Simulation summary

Calculations on a substitutional Os impurity at the Ti site (OsTi) in rutile titania (space group P4_2/mnm) (total spin moment of 3 μB in the +1 charge state and 2 μB in the 0 charge state) with HISS + one-dimensional multiphonon theory with HSE06 coupling (remark: depends on the cell's size; from an extrapolated curve; other routes probably dominate; such values missed their lab check badly, and real capture can be far faster) yield a direct multiphonon electron capture cross-section at 300 K, charge state +1 of 6.2e-16 cm². With HISS + one-dimensional multiphonon theory with HSE06 coupling, we obtain for the Be-Mg pair (BeGa–MgGa) in wurtzite gallium(III) nitride (space group P6_3mc) (total spin moment of 1 μB in the -1 charge state and 0 μB in the -2 charge state) (remark: the pair isn't bound at some charges; from an extrapolated curve; near or past the s-wave limit, so it only shows fast capture; such values missed their lab check badly, and real capture can be far faster) a direct multiphonon-emission cross section for valence-band hole capture at 300 K, q = -2 of 1.4e-13 cm². Calculations on a substitutional P impurity at the Al site (PAl) in wurtzite aluminium nitride (space group P6_3mc) (total magnetic moment 1 μB for q = +1 and 0 μB for q = 0, metastable configuration at q = 0) with DD-r²SCAN + one-dimensional multiphonon theory with HSE06 coupling (remark: one charge is never the lowest (negative U); one vibration describes it poorly; such values missed their lab check badly, and real capture can be far faster) yield a direct multiphonon electron capture cross-section at 300 K, charge state +1 of 8.3e-14 cm². Calculations on an interstitial C atom (C_i) in diamond cubic elemental silicon (space group Fd-3m) (total spin moment of 1 μB in the +1 charge state and 0 μB in the 0 charge state) with DD-r²SCAN + one-dimensional multiphonon theory with HSE06 coupling (remark: from an extrapolated curve; other routes probably dominate; such values missed their lab check badly, and real capture can be far faster) yield a direct multiphonon-emission cross section for valence-band hole capture at 300 K, q = 0 of 4.9e-16 cm².